Relaxed structures from a DFT study of As on Ga's site at the P core of the perfect 60° dislocation in GaP (F-43m)

They can include metastable forms and reference structures, such as a clean host or a free molecule. Learned potentials proposed many of the starting structures, and made any amorphous part.

The defect in the dipole's cell (AsGa287P288), relaxed in r2SCAN:
576
Lattice="18.2202 -18.9769 -0.8794 21.7806 18.9769 0.4988 0 0 15.4207" pbc="T T T"
P 23.843 -0.407 -0.205
P 22.112 -3.555 0.018
Ga 17.615 -2.76 0.001
Ga 24.33 -2.749 0.021
Ga 22.279 -5.924 0.139
P 15.464 -3.596 0.079
P 10.63 -0.628 0.146
P 19.881 -16.224 0.181
Ga 15.519 -15.424 0.238
Ga 22.185 -15.44 0.157
P 22.318 -13.053 0.219
Ga 17.877 -12.252 0.242
P 17.91 -9.887 0.243
P 24.622 -9.86 0.235
Ga 20.125 -9.087 0.209
P 20.063 -6.718 0.152
P 26.876 -6.634 0.207
Ga 15.63 -5.947 0.2
P 29.161 -3.283 0.187
P 15.662 -13.064 0.292
Ga 24.579 -12.256 0.257
Ga 13.526 -9.119 0.34
Ga 26.876 -9.056 0.275
P 13.464 -6.789 0.332
Ga 29.129 -5.745 0.268
Ga 11.151 -2.899 0.306
P 11.325 -9.883 0.452
Ga 9.082 -6.077 0.537
Ga 31.619 -2.628 0.473
P 9.042 -3.775 0.605
P 38.892 -0.427 0.629
P 6.877 -6.783 0.671
P 32.251 -0.31 0.703
Ga 34.565 0.425 0.661
Ga 4.98 -2.757 0.798
P 35.073 2.757 0.795
Ga 33.123 6.778 0.906
P 5.535 -0.436 1.013
Ga 1.18 0.407 0.989
Ga 7.874 0.354 1.025
Ga 30.912 3.813 0.957
P 30.9 6.109 1.01
P 8.506 2.671 1.138
P 28.753 3.006 1.112
Ga 28.668 9.882 1.108
P 10.889 5.798 1.241
Ga 26.501 6.806 1.193
P 13.134 9.1 1.25
P 26.463 9.128 1.207
Ga 10.918 3.345 1.271
P 24.339 5.95 1.31
Ga 13.132 6.676 1.304
P 19.875 9.082 1.335
Ga 15.389 9.886 1.314
Ga 22.091 9.885 1.303
P 22.143 12.244 1.328
P 15.446 12.277 1.316
Ga 24.359 13.062 1.278
Ga 24.463 3.602 1.372
P 17.7 5.923 1.377
Ga 19.916 6.717 1.366
Ga 17.717 13.038 1.352
P 17.909 15.405 1.41
P 24.528 15.415 1.354
Ga 20.195 16.21 1.41
P 15.633 2.743 1.45
P 22.314 2.755 1.467
Ga 17.845 3.553 1.466
P 13.848 -0.486 1.565
Ga 16.007 0.384 1.631
P 20.516 -0.415 1.712
P 27.158 -0.332 1.716
Ga 22.687 0.41 1.686
P 18.751 -3.568 1.95
Ga 20.938 -2.763 1.918
P 25.567 -3.503 1.992
Ga 14.323 -2.798 1.977
Ga 27.823 -2.648 2.043
Ga 29.073 0.874 1.966
Ga 18.809 -15.415 2.114
Ga 21.206 -12.255 2.144
P 21.246 -9.877 2.138
Ga 23.481 -9.077 2.148
P 16.741 -6.737 2.128
P 23.442 -6.696 2.084
Ga 18.932 -5.93 2.072
Ga 25.679 -5.887 2.11
P 16.557 -16.237 2.152
P 18.964 -13.048 2.161
Ga 14.609 -12.248 2.23
P 14.62 -9.908 2.249
P 27.997 -9.908 2.221
Ga 16.812 -9.093 2.174
P 30.261 -6.608 2.224
P 12.224 -3.701 2.221
Ga 12.357 -6.024 2.265
Ga 10.221 -9.143 2.397
P 10.183 -6.832 2.434
Ga 32.551 -5.88 2.359
P 32.708 -3.493 2.407
Ga 35.058 -2.75 2.464
Ga 5.836 -5.969 2.621
Ga 8.128 -2.955 2.615
P 35.574 -0.416 2.578
Ga 37.866 0.399 2.564
P 5.921 -3.631 2.713
Ga 31.365 0.693 2.67
Ga 34.111 3.641 2.739
P 34.183 5.97 2.808
P 2.209 -0.405 2.92
Ga 4.505 0.403 2.935
P 31.907 2.963 2.853
P 8.765 -0.693 2.985
P 5.022 2.746 2.996
Ga 29.808 6.834 2.961
P 29.774 9.142 3.011
Ga 7.365 3.486 3.056
Ga 27.654 3.76 3.062
P 7.469 5.884 3.075
P 27.613 6.07 3.102
Ga 9.752 6.635 3.148
Ga 25.377 9.909 3.15
P 12.17 2.624 3.248
Ga 23.229 6.737 3.241
P 16.517 9.084 3.25
P 23.184 9.09 3.224
Ga 12.006 9.933 3.158
P 25.407 12.248 3.193
P 25.574 2.806 3.304
Ga 14.407 3.506 3.334
P 14.304 5.895 3.256
P 21.038 5.922 3.298
Ga 16.542 6.702 3.29
Ga 18.757 9.87 3.262
P 18.819 12.24 3.276
Ga 21.061 13.041 3.265
P 21.254 15.402 3.327
Ga 23.503 16.234 3.296
Ga 12.612 0.262 3.398
P 18.999 2.752 3.416
Ga 21.187 3.562 3.382
P 17.159 -0.421 3.615
P 23.847 -0.41 3.648
Ga 19.344 0.398 3.602
Ga 25.979 0.483 3.598
P 15.449 -3.595 3.924
P 22.113 -3.559 3.874
Ga 17.603 -2.763 3.851
Ga 24.33 -2.752 3.876
P 19.865 -16.214 4.044
Ga 22.152 -15.414 4.045
P 20.063 -6.724 4.007
Ga 22.278 -5.927 3.995
P 29.16 -3.288 4.04
Ga 15.522 -15.423 4.093
P 15.661 -13.063 4.147
P 22.306 -13.04 4.08
Ga 17.878 -12.256 4.097
Ga 24.573 -12.267 4.11
P 17.909 -9.891 4.098
P 24.62 -9.87 4.085
Ga 20.126 -9.095 4.065
Ga 26.874 -9.066 4.127
P 26.875 -6.642 4.06
Ga 15.627 -5.949 4.052
Ga 29.127 -5.751 4.121
P 10.651 -0.68 4.14
Ga 13.53 -9.136 4.186
P 13.467 -6.808 4.167
Ga 11.172 -2.95 4.183
P 11.331 -9.907 4.293
Ga 31.616 -2.63 4.326
Ga 9.094 -6.142 4.401
P 6.874 -6.794 4.523
P 9.079 -3.851 4.497
P 38.896 -0.423 4.484
Ga 34.562 0.428 4.514
P 32.249 -0.31 4.556
Ga 4.963 -2.759 4.666
P 35.073 2.761 4.65
Ga 30.911 3.806 4.81
Ga 33.126 6.759 4.754
P 5.503 -0.438 4.885
Ga 7.842 0.299 4.88
Ga 1.182 0.416 4.855
P 30.9 6.1 4.863
P 8.481 2.628 4.999
P 28.754 2.998 4.966
Ga 26.499 6.801 5.046
Ga 28.665 9.87 4.96
Ga 10.892 3.314 5.129
P 10.88 5.774 5.102
P 13.13 9.087 5.106
P 26.459 9.124 5.06
Ga 24.353 13.059 5.137
Ga 24.464 3.599 5.226
P 17.69 5.912 5.231
P 24.338 5.947 5.163
Ga 13.123 6.66 5.162
Ga 19.908 6.711 5.22
P 19.869 9.077 5.189
Ga 15.385 9.879 5.17
Ga 22.085 9.882 5.158
P 22.138 12.242 5.183
P 15.446 12.272 5.17
Ga 17.719 13.036 5.207
P 24.517 15.415 5.213
P 15.61 2.726 5.302
P 22.316 2.752 5.32
Ga 17.83 3.542 5.319
P 17.913 15.405 5.264
Ga 20.203 16.212 5.267
P 13.784 -0.504 5.484
Ga 15.967 0.367 5.507
Ga 22.689 0.407 5.534
P 20.519 -0.419 5.556
P 27.158 -0.336 5.57
P 18.745 -3.571 5.799
P 25.567 -3.506 5.845
Ga 14.347 -2.809 5.847
Ga 20.934 -2.766 5.77
Ga 29.074 0.869 5.823
P 23.442 -6.702 5.937
Ga 18.93 -5.933 5.924
Ga 27.823 -2.651 5.897
P 16.556 -16.235 6.012
Ga 18.809 -15.413 5.988
P 18.963 -13.046 6.022
Ga 21.206 -12.257 6.017
P 21.246 -9.88 5.998
Ga 16.81 -9.097 6.028
Ga 23.482 -9.085 6.003
P 16.738 -6.74 5.981
Ga 25.678 -5.889 5.963
Ga 14.606 -12.248 6.087
P 14.615 -9.907 6.107
P 27.995 -9.909 6.075
P 30.26 -6.609 6.078
Ga 12.375 -6.092 6.115
P 12.274 -3.774 6.056
Ga 10.231 -9.203 6.246
Ga 32.55 -5.881 6.211
P 10.205 -6.906 6.278
P 32.706 -3.493 6.259
Ga 35.054 -2.75 6.314
P 35.572 -0.415 6.43
Ga 37.863 0.401 6.419
Ga 5.827 -5.995 6.475
Ga 8.097 -3.031 6.465
Ga 31.366 0.693 6.526
P 5.891 -3.657 6.57
Ga 34.109 3.644 6.597
P 31.906 2.963 6.709
P 34.179 5.973 6.67
P 2.201 -0.403 6.785
Ga 4.49 0.417 6.812
Ga 29.805 6.82 6.813
P 8.61 -0.745 6.886
P 5.014 2.753 6.86
Ga 7.352 3.492 6.913
Ga 27.652 3.752 6.915
P 7.465 5.887 6.927
P 29.771 9.125 6.863
P 27.609 6.061 6.955
Ga 9.749 6.634 7.004
Ga 12.005 9.932 7.012
Ga 25.372 9.9 7.003
P 25.397 12.238 7.049
P 12.142 2.607 7.131
P 14.295 5.881 7.114
P 21.038 5.921 7.15
Ga 16.538 6.693 7.146
Ga 23.228 6.734 7.094
P 16.514 9.077 7.105
P 23.179 9.086 7.077
Ga 18.755 9.866 7.117
P 18.818 12.237 7.131
Ga 21.06 13.039 7.122
P 25.572 2.801 7.158
Ga 14.405 3.489 7.198
Ga 21.19 3.561 7.232
P 21.254 15.401 7.185
Ga 23.504 16.234 7.163
P 19.004 2.751 7.264
Ga 12.615 0.275 7.388
Ga 19.364 0.398 7.445
P 17.189 -0.425 7.454
P 23.845 -0.412 7.5
Ga 25.977 0.479 7.451
P 22.112 -3.56 7.726
Ga 17.614 -2.767 7.71
Ga 24.329 -2.754 7.729
Ga 22.278 -5.928 7.848
P 15.461 -3.605 7.788
P 19.878 -16.22 7.91
Ga 22.18 -15.436 7.944
P 22.314 -13.052 7.948
P 24.623 -9.872 7.941
Ga 20.123 -9.091 7.921
P 20.062 -6.722 7.861
P 26.875 -6.637 7.913
Ga 15.63 -5.958 7.91
P 29.161 -3.285 7.894
Ga 15.518 -15.422 7.951
P 15.658 -13.062 8.004
Ga 17.875 -12.254 7.956
Ga 24.579 -12.271 7.977
P 17.907 -9.889 7.954
Ga 26.874 -9.059 7.981
P 13.47 -6.812 8.043
Ga 29.129 -5.747 7.974
Ga 11.181 -3.159 8.003
P 10.543 -0.893 7.952
Ga 13.529 -9.139 8.051
P 11.327 -9.901 8.173
Ga 9.095 -6.263 8.234
Ga 31.618 -2.628 8.181
P 9.074 -3.994 8.289
P 38.884 -0.428 8.337
P 6.861 -6.832 8.372
P 32.251 -0.309 8.412
Ga 34.565 0.428 8.37
Ga 4.978 -2.766 8.539
P 35.071 2.761 8.507
Ga 33.124 6.763 8.622
Ga 1.166 0.414 8.722
Ga 30.911 3.808 8.668
P 30.899 6.102 8.721
P 5.469 -0.423 8.766
Ga 7.73 0.388 8.815
P 28.752 3.001 8.823
Ga 28.654 9.84 8.813
P 8.466 2.672 8.869
Ga 26.495 6.788 8.9
P 26.45 9.107 8.913
Ga 10.912 3.348 9.024
P 10.879 5.794 8.963
P 24.333 5.94 9.017
Ga 13.13 6.669 9.022
P 13.131 9.093 8.959
P 19.874 9.081 9.044
Ga 15.387 9.881 9.024
Ga 22.09 9.884 9.014
P 22.142 12.244 9.04
P 15.443 12.273 9.023
Ga 24.358 13.061 8.997
Ga 24.462 3.594 9.08
P 17.7 5.92 9.084
Ga 19.916 6.716 9.073
Ga 17.714 13.036 9.06
P 17.902 15.403 9.115
P 24.525 15.418 9.076
Ga 20.186 16.21 9.118
P 15.637 2.737 9.154
P 22.313 2.75 9.174
Ga 17.85 3.551 9.169
P 13.872 -0.496 9.324
Ga 16.031 0.383 9.338
P 20.522 -0.419 9.41
P 27.157 -0.334 9.425
Ga 22.692 0.406 9.389
Ga 20.939 -2.767 9.626
P 18.751 -3.571 9.658
P 25.567 -3.504 9.7
Ga 14.336 -2.822 9.696
Ga 29.073 0.87 9.677
Ga 18.807 -15.414 9.842
P 16.74 -6.741 9.84
P 23.442 -6.698 9.791
Ga 18.932 -5.933 9.781
Ga 25.679 -5.887 9.817
Ga 27.823 -2.649 9.751
P 16.555 -16.235 9.866
P 18.963 -13.046 9.877
Ga 21.206 -12.25 9.87
Ga 14.606 -12.248 9.947
P 21.246 -9.875 9.852
P 28.001 -9.886 9.928
Ga 16.81 -9.096 9.886
Ga 23.483 -9.08 9.856
P 30.264 -6.597 9.932
P 9.413 -0.831 9.943
P 14.617 -9.908 9.969
Ga 12.372 -6.071 9.989
P 12.253 -3.753 9.961
Ga 10.225 -9.168 10.13
Ga 32.555 -5.874 10.067
P 32.709 -3.489 10.115
P 10.192 -6.862 10.175
Ga 8.235 -2.985 10.216
Ga 35.058 -2.748 10.172
Ga 5.857 -5.955 10.32
P 35.573 -0.414 10.287
Ga 37.864 0.4 10.277
P 5.982 -3.618 10.415
Ga 31.366 0.692 10.382
Ga 34.108 3.642 10.455
P 34.18 5.97 10.531
P 2.182 -0.411 10.64
P 31.904 2.963 10.566
Ga 4.478 0.361 10.738
P 5.062 2.715 10.749
Ga 29.806 6.828 10.673
P 29.771 9.135 10.723
Ga 7.414 3.508 10.836
Ga 27.653 3.757 10.773
P 7.482 5.903 10.798
P 27.61 6.066 10.812
Ga 9.763 6.667 10.869
Ga 23.233 6.738 10.949
P 23.187 9.09 10.933
Ga 12.013 9.948 10.866
Ga 25.383 9.909 10.856
P 25.421 12.249 10.9
P 12.215 2.651 10.976
P 25.572 2.804 11.014
Ga 14.437 3.525 11.042
P 14.319 5.914 10.969
P 21.041 5.924 11.006
Ga 16.554 6.712 10.999
P 16.522 9.092 10.959
Ga 18.76 9.872 10.971
P 18.815 12.241 10.984
Ga 21.054 13.037 10.975
P 21.235 15.399 11.033
Ga 23.478 16.228 11.014
P 19.006 2.755 11.122
Ga 21.192 3.565 11.088
Ga 12.691 0.287 11.177
P 17.197 -0.418 11.312
Ga 19.372 0.402 11.302
Ga 25.978 0.482 11.308
P 23.846 -0.41 11.358
P 15.46 -3.601 11.642
P 22.114 -3.558 11.583
Ga 17.612 -2.763 11.563
Ga 24.331 -2.752 11.586
P 20.063 -6.72 11.718
Ga 22.28 -5.927 11.704
P 10.664 -0.65 11.717
P 19.877 -16.218 11.759
Ga 15.518 -15.423 11.806
Ga 22.177 -15.424 11.773
P 22.315 -13.042 11.796
Ga 17.877 -12.253 11.81
Ga 24.58 -12.253 11.831
P 17.909 -9.888 11.81
P 24.623 -9.859 11.797
Ga 20.125 -9.089 11.776
Ga 26.877 -9.053 11.839
P 26.876 -6.632 11.771
Ga 15.631 -5.953 11.766
Ga 29.13 -5.744 11.831
P 29.161 -3.282 11.751
P 15.66 -13.063 11.861
Ga 13.529 -9.131 11.911
P 13.47 -6.804 11.907
Ga 11.207 -2.914 11.901
P 11.329 -9.897 12.034
Ga 31.619 -2.628 12.038
Ga 9.086 -6.073 12.111
P 6.881 -6.774 12.232
P 9.087 -3.762 12.195
P 38.889 -0.424 12.197
Ga 34.564 0.427 12.227
Ga 4.84 -2.846 12.343
P 32.25 -0.309 12.268
P 35.071 2.76 12.363
Ga 30.91 3.81 12.524
Ga 33.124 6.767 12.479
P 5.459 -0.648 12.566
Ga 1.172 0.412 12.58
As 7.778 0.546 12.588
P 30.899 6.105 12.579
P 28.752 3.003 12.68
Ga 28.671 9.888 12.67
P 8.673 2.777 12.756
P 10.943 5.884 12.811
Ga 26.502 6.809 12.756
P 13.155 9.139 12.814
P 26.466 9.133 12.77
Ga 24.318 13.001 12.842
Ga 10.995 3.464 12.852
Ga 24.465 3.604 12.936
P 17.698 5.922 12.941
P 24.341 5.952 12.874
Ga 13.166 6.731 12.873
Ga 19.913 6.71 12.93
P 19.863 9.07 12.899
Ga 15.405 9.908 12.879
Ga 22.076 9.861 12.868
P 22.111 12.209 12.892
P 15.456 12.293 12.88
Ga 17.724 13.046 12.917
P 24.44 15.326 12.912
P 15.637 2.749 13.013
P 22.317 2.756 13.031
Ga 17.848 3.556 13.028
P 17.912 15.411 12.975
Ga 20.197 16.214 12.979
P 13.901 -0.481 13.155
Ga 16.044 0.397 13.205
Ga 22.693 0.411 13.246
P 20.524 -0.414 13.27
P 27.156 -0.332 13.283
P 18.75 -3.567 13.513
Ga 20.938 -2.763 13.481
Ga 29.072 0.873 13.537
P 23.443 -6.695 13.649
Ga 18.932 -5.929 13.637
P 25.567 -3.502 13.557
Ga 14.35 -2.8 13.556
Ga 27.824 -2.647 13.609
P 16.555 -16.236 13.72
Ga 18.807 -15.413 13.689
P 18.965 -13.045 13.731
Ga 21.207 -12.249 13.719
P 21.247 -9.873 13.707
Ga 16.812 -9.093 13.741
Ga 23.483 -9.077 13.714
P 16.741 -6.738 13.695
Ga 25.68 -5.885 13.675
Ga 14.607 -12.245 13.801
P 14.618 -9.905 13.826
P 28.005 -9.881 13.787
P 30.265 -6.594 13.79
Ga 12.366 -6.028 13.839
P 12.258 -3.707 13.811
Ga 32.556 -5.872 13.924
Ga 10.219 -9.132 13.971
P 10.185 -6.819 14.01
P 32.71 -3.488 13.972
Ga 35.058 -2.748 14.029
Ga 8.074 -2.857 14.129
P 35.573 -0.416 14.143
Ga 37.864 0.399 14.133
Ga 5.837 -5.968 14.189
P 5.896 -3.64 14.249
Ga 31.366 0.693 14.238
Ga 34.109 3.643 14.31
P 31.905 2.964 14.421
P 34.181 5.971 14.385
P 8.69 -0.563 14.465
P 2.211 -0.423 14.486
Ga 4.54 0.351 14.454
P 5.08 2.711 14.54
Ga 29.808 6.841 14.527
Ga 7.414 3.527 14.608
Ga 27.653 3.764 14.628
P 7.485 5.924 14.646
P 29.773 9.15 14.577
P 27.613 6.075 14.667
Ga 9.766 6.671 14.714
Ga 25.379 9.906 14.716
Ga 12.015 9.952 14.723
P 12.21 2.666 14.815
P 14.32 5.917 14.822
Ga 23.232 6.737 14.807
P 16.523 9.094 14.816
P 23.184 9.088 14.789
Ga 18.761 9.873 14.829
P 18.818 12.241 14.842
P 25.407 12.242 14.755
Ga 21.057 13.036 14.832
P 25.573 2.809 14.87
Ga 14.435 3.528 14.909
Ga 21.191 3.566 14.946
P 21.041 5.924 14.863
Ga 16.554 6.714 14.858
P 21.246 15.396 14.895
Ga 23.492 16.226 14.863
Ga 12.64 0.302 14.952
P 19.006 2.757 14.98
P 17.199 -0.416 15.176
Ga 19.372 0.404 15.165
Ga 25.976 0.485 15.165
